Computed values

orthorhombic YScB4 in Immm / DFT (PBEsol) / bulk resistivity at room temperature 11.5 μΩ cm
trigonal Ag3CuAl6 in P-3m1 / DFT (PBEsol) / bulk resistivity at room temperature 10.2 μΩ cm
La2PdCuZn4 in Amm2 / r2SCAN meta-GGA / bulk resistivity at room temperature 45.7 μΩ cm
CuInSn in P21/m / DFT (PBEsol) / bulk resistivity at room temperature 12.2 μΩ cm